DFT results

RbCr3S3 (P63/m) | r2SCAN meta-GGA | in-plane (ab) electron effective mass: 9.8 m_e | me*[001]: 0.46 m_e
IrPt2 (I4/mmm) | r2SCAN meta-GGA | atomic volume: 14.9 Å³/atom
Ag2ZnNiF6 (P-1) | r2SCAN+U shifted to the HSE06 gap | direct absorption onset at α = 1 μm⁻¹: 4.51 eV | calculated absorption threshold measured from the band-gap energy: 0.69 eV | direct absorption onset at α = 10 μm⁻¹: 6.60 eV | absorption coefficient at 589 nm from direct transitions: 0.00 per μm | theoretical maximum power conversion efficiency of a 0.5 μm thick solar cell from direct absorption: 0.0 %
MgMnSnCl6 (P-31c) | r2SCAN+U+rVV10 | hull distance: 26 meV per atom | ρ: 3.09 g/cm³ | ΔEf with SOC: -1.615 eV atom⁻¹